1. Ba₂CaWO₆ [I4/m], La_Ba center, 1 out of 6: DFT-PBEsol a-axis lattice constant 5.884 Å, c lattice constant 8.348 Å, mean distance between the dopant and its 12 nearest neighbours 2.900 Å, relative change in volume per atom -1.072 %
2. Be₃CuO₄ [Amm2], N_O center (next to 4 Be), 1 out of 16: DFT-PBE a-axis lattice constant 2.771 Å, b 6.671 Å, c lattice constant 7.339 Å, mean distance between the dopant and its 4 nearest neighbours 1.680 Å, relative change in volume per atom 0.205 %